* monoclinic hafnia, osmium incorporated on the hafnium sublattice, spin state with total moment 2 μB for defect charge +2 and 3 μB for defect charge +1: DD-r2SCAN (remark: a lower electronic state was found; the carrier changes its orbital on the way; such barriers missed their lab check, and real ones can be far lower) nonradiative electron capture barrier in the Marcus approximation, charge state +2 before capture 1.85 eV
* 4H-silicon carbide, rhodium interstitial defect, overall spin moment 2 μB when the defect charge is +1, 1 μB when it is 0, metastable arrangement when it is +1: HSE (remark: other motions may carry the capture; the carrier changes its orbital on the way; such barriers missed their lab check, and real ones can be far lower) nonradiative electron capture barrier in the Marcus approximation, charge state +1 before capture 1.31 eV
* β-silicon nitride, manganese incorporated on the silicon sublattice, spin state with total moment 2 μB for defect charge +1 and 3 μB for defect charge 0: DD-r2SCAN (remark: such barriers missed their lab check, and real ones can be far lower) Marcus barrier for hole capture in charge state 0 0.00 eV
* α-quartz SiO2 (P3221), Pt on Si's site, net spin 2 μB at charge 0 and 1 μB at charge -1: HSE (remark: one vibration describes it poorly; such barriers missed their lab check, and real ones can be far lower) Marcus barrier for hole capture in charge state -1 1.35 eV
* Si (silicon), antimony–vacancy pair (E center) (Sb_Si–Vac_Si), spin state with total moment 0 μB for defect charge +1 and 1 μB for defect charge 0: HISS (remark: the spin is unsure; other motions may carry the capture; such barriers missed their lab check, and real ones can be far lower) nonradiative electron capture barrier in the Marcus approximation, charge state +1 before capture 1.42 eV